{"formula": "Ag3TaS3Se", "sg": "R3m", "xc": "rMS-RPBEl", "orientationally averaged effective hole mass (harmonic average) [m₀]": 0.768}
{"formula": "KAgTe", "sg": "P6̄m2", "xc": "r2SCAN", "orientationally averaged effective hole mass (harmonic average) [m₀]": 0.254}
{"formula": "Ca₂InPN₄", "sg": "Pmn2₁", "xc": "r2SCAN+D4", "orientationally averaged effective hole mass (harmonic average) [m₀]": 2.137}
{"formula": "Ba₂CdSeO₆", "sg": "Fm3̄m", "xc": "SCAN", "remark": "doubtful", "orientationally averaged effective hole mass (harmonic average) [m₀]": 1.488}
{"formula": "Sb₄TeSe₅", "sg": "Cm", "xc": "AM05", "remark": "doubtful: the gap is so narrow that the bands may be inverted", "orientationally averaged effective hole mass (harmonic average) [m₀]": 0.215}
{"formula": "Sr₂BiTaO₆", "sg": "C2/m", "xc": "PBEsol", "orientationally averaged effective hole mass (harmonic average) [m₀]": 0.492, "shear modulus (VRH average) [GPa]": 52.04, "Young's modulus (Voigt–Reuss–Hill average) [GPa]": 138.4, "highest Γ-point phonon frequency of the simulation cell [cm⁻¹]": 752.4, "ν (Hill average)": 0.330, "aggregate compressional wave velocity V_P [km s⁻¹]": 5.226}
{"formula": "Al6AsN5", "sg": "P31m", "xc": "r2SCAN", "remark": "doubtful", "orientationally averaged effective hole mass (harmonic average) [m₀]": 1.723}
{"formula": "SrIn₂SnO₆", "sg": "R3", "xc": "TASK", "remark": "doubtful", "orientationally averaged effective hole mass (harmonic average) [m₀]": 3.410}
{"formula": "CsFeF₆", "sg": "R3̄m", "xc": "r2SCAN+rVV10", "orientationally averaged effective hole mass (harmonic average) [m₀]": 4.816, "maximum spin magnetic moment on a single atom [Bohr magnetons]": 2.407}
{"formula": "Cs₂Ge₂BrCl₅", "sg": "Cm", "xc": "LDA", "orientationally averaged effective hole mass (harmonic average) [m₀]": 0.905}
{"formula": "MgHgS₂", "sg": "P4̄m2", "xc": "TASK", "orientationally averaged effective hole mass (harmonic average) [m₀]": 0.548}
{"formula": "YCd2SbO6", "sg": "R3", "xc": "MGGAC", "orientationally averaged effective hole mass (harmonic average) [m₀]": 2.935}
{"formula": "CaSeO4", "sg": "I41/amd", "xc": "r2SCAN", "remark": "doubtful", "orientationally averaged effective hole mass (harmonic average) [m₀]": 3.366}
{"formula": "K₄Li₄Te₃Se", "sg": "Pm", "xc": "r2SCAN", "orientationally averaged effective hole mass (harmonic average) [m₀]": 0.717, "highest Γ-point phonon frequency of the simulation cell [cm⁻¹]": 310.9, "ΔH_mix relative to KLiTe (Pnma) and KLiSe (Pnma) [meV atom⁻¹]": 9.197}
{"formula": "CdZn₂S₃", "sg": "P3m1", "case": "biaxial ε_∥ = +1.6%, (112̄0) plane", "xc": "GLLB-SC", "orientationally averaged effective hole mass (harmonic average) [m₀]": 0.512}
{"formula": "K₂CaH₃F", "sg": "Immm", "xc": "AK13", "remark": "doubtful", "orientationally averaged effective hole mass (harmonic average) [m₀]": 5.109}
{"formula": "Ba₂InAsO₆", "sg": "Fm3̄m", "xc": "r2SCAN", "remark": "doubtful", "orientationally averaged effective hole mass (harmonic average) [m₀]": 1.189}
{"formula": "KCaBN₂", "sg": "I4̄m2", "xc": "LDA", "orientationally averaged effective hole mass (harmonic average) [m₀]": 2.917}
{"formula": "Cs₂KBr₃", "sg": "P3̄m1", "xc": "PBEsol", "orientationally averaged effective hole mass (harmonic average) [m₀]": 1.476, "shear modulus (VRH average) [GPa]": 6.23, "Young's modulus (Voigt–Reuss–Hill average) [GPa]": 16.15, "elastic stiffness c11 [GPa]": 20.53, "elastic stiffness c12 [GPa]": 7.57}
{"formula": "ZrGeO₄", "sg": "Cmmm", "xc": "PBEsol", "orientationally averaged effective hole mass (harmonic average) [m₀]": 1.695, "shear modulus (VRH average) [GPa]": 107.3, "Young's modulus (Voigt–Reuss–Hill average) [GPa]": 276.6, "ν (Hill average)": 0.288, "aggregate compressional wave velocity V_P [km s⁻¹]": 7.981}
{"formula": "AlGa₃TeSe₂S", "sg": "Pm", "xc": "rev-vdW-DF2", "orientationally averaged effective hole mass (harmonic average) [m₀]": 0.340}
{"formula": "PbMg2S2Se", "sg": "Cmc21", "xc": "PBEsol", "orientationally averaged effective hole mass (harmonic average) [m₀]": 0.894}
{"formula": "KMgRhH6", "sg": "F-43m", "xc": "r2SCAN", "remark": "doubtful: two programs disagree under PBEsol", "orientationally averaged effective hole mass (harmonic average) [m₀]": 2.326}
{"formula": "Mg₃AsCl₃", "sg": "Pm3̄m", "xc": "N12", "orientationally averaged effective hole mass (harmonic average) [m₀]": 0.631, "shear modulus (VRH average) [GPa]": 34.90, "Young's modulus (Voigt–Reuss–Hill average) [GPa]": 85.74, "elastic stiffness c11 [GPa]": 102.5, "elastic stiffness c12 [GPa]": 27.66}